* F3Zn (R-3c): r2SCAN meta-GGA rms vibrational amplitude of zinc in the c direction at 298 K 0.078 Å, root-mean-square displacement of zinc perpendicular to the c axis at 298 K 0.084 Å, rms vibrational amplitude of fluorine in the c direction at 298 K 0.123 Å, root-mean-square displacement of fluorine perpendicular to the c axis at 298 K 0.117 Å
* Cu2HgGeTeS3 (Cm): r2SCAN meta-GGA RMS atomic displacement (Ge, a axis, 298 K) 0.092 Å, rms displacement of Ge along the b axis at 298 K 0.097 Å, rms vibrational amplitude of germanium in the c direction at 298 K 0.094 Å, RMS atomic displacement (Te, a axis, 298 K) 0.099 Å, rms displacement of Te along the b axis at 298 K 0.110 Å, rms vibrational amplitude of tellurium in the c direction at 298 K 0.110 Å
* InO6Sr2W (P2_1/c): r²SCAN+U RMS atomic displacement (W, a axis, 298 K) 0.054 Å, rms displacement of W along the b axis at 298 K 0.056 Å, rms vibrational amplitude of tungsten in the c direction at 298 K 0.055 Å, RMS atomic displacement (O, a axis, 298 K) 0.087 Å, rms displacement of O along the b axis at 298 K 0.094 Å, rms vibrational amplitude of oxygen in the c direction at 298 K 0.091 Å
* KLaP2S6 (P2_1/c): r2SCAN meta-GGA RMS atomic displacement (K, a axis, 298 K) 0.164 Å, rms displacement of K along the b axis at 298 K 0.159 Å, rms vibrational amplitude of potassium in the c direction at 298 K 0.155 Å, RMS atomic displacement (La, a axis, 298 K) 0.111 Å, rms displacement of La along the b axis at 298 K 0.108 Å, rms vibrational amplitude of lanthanum in the c direction at 298 K 0.100 Å
* MgMnTeO6 (P-31c): r²SCAN+U rms vibrational amplitude of magnesium in the c direction at 298 K 0.077 Å, root-mean-square displacement of magnesium perpendicular to the c axis at 298 K 0.080 Å, rms vibrational amplitude of manganese in the c direction at 298 K 0.065 Å, root-mean-square displacement of manganese perpendicular to the c axis at 298 K 0.053 Å, rms vibrational amplitude of tellurium in the c direction at 298 K 0.062 Å, root-mean-square displacement of tellurium perpendicular to the c axis at 298 K 0.050 Å
* Ba2F2S3Sn (Pnma): r2SCAN meta-GGA RMS atomic displacement (Ba, a axis, 298 K) 0.094 Å, rms displacement of Ba along the b axis at 298 K 0.101 Å, rms vibrational amplitude of barium in the c direction at 298 K 0.097 Å, RMS atomic displacement (Sn, a axis, 298 K) 0.100 Å, rms displacement of Sn along the b axis at 298 K 0.090 Å, rms vibrational amplitude of tin in the c direction at 298 K 0.109 Å
* SrMgTe2 (R-3m): r²SCAN+rVV10 rms vibrational amplitude of strontium in the c direction at 298 K 0.114 Å, root-mean-square displacement of strontium perpendicular to the c axis at 298 K 0.108 Å, rms vibrational amplitude of magnesium in the c direction at 298 K 0.134 Å, root-mean-square displacement of magnesium perpendicular to the c axis at 298 K 0.132 Å, rms vibrational amplitude of tellurium in the c direction at 298 K 0.100 Å, root-mean-square displacement of tellurium perpendicular to the c axis at 298 K 0.105 Å
* fibrous red P: r²SCAN+rVV10 RMS atomic displacement (P, a axis, 298 K) 0.135 Å, rms displacement of P along the b axis at 298 K 0.116 Å, rms vibrational amplitude of phosphorus in the c direction at 298 K 0.132 Å
* Cs3PuO4(OH)2·3H2O (C2/c): r2SCAN meta-GGA RMS atomic displacement (Cs, a axis, 298 K) 0.153 Å, rms displacement of Cs along the b axis at 298 K 0.148 Å, rms vibrational amplitude of cesium in the c direction at 298 K 0.153 Å, RMS atomic displacement (Pu, a axis, 298 K) 0.112 Å, rms displacement of Pu along the b axis at 298 K 0.113 Å, rms vibrational amplitude of plutonium in the c direction at 298 K 0.107 Å
* Cl8Mn3Tl2 (C2/m): r²SCAN+U+rVV10 RMS atomic displacement (Tl, a axis, 298 K) 0.168 Å, rms displacement of Tl along the b axis at 298 K 0.199 Å, rms vibrational amplitude of thallium in the c direction at 298 K 0.182 Å, RMS atomic displacement (Mn, a axis, 298 K) 0.163 Å, rms displacement of Mn along the b axis at 298 K 0.142 Å, rms vibrational amplitude of manganese in the c direction at 298 K 0.137 Å
* BaC2N2S2 (C2/c): r2SCAN meta-GGA RMS atomic displacement (N, a axis, 298 K) 0.196 Å, rms displacement of N along the b axis at 298 K 0.152 Å, rms vibrational amplitude of nitrogen in the c direction at 298 K 0.155 Å, RMS atomic displacement (S, a axis, 298 K) 0.162 Å, rms displacement of S along the b axis at 298 K 0.179 Å, rms vibrational amplitude of sulfur in the c direction at 298 K 0.311 Å
* LaMgO6RuSr (Pc): r2SCAN meta-GGA RMS atomic displacement (Mg, a axis, 298 K) 0.068 Å, rms displacement of Mg along the b axis at 298 K 0.068 Å, rms vibrational amplitude of magnesium in the c direction at 298 K 0.069 Å, RMS atomic displacement (Ru, a axis, 298 K) 0.054 Å, rms displacement of Ru along the b axis at 298 K 0.055 Å, rms vibrational amplitude of ruthenium in the c direction at 298 K 0.055 Å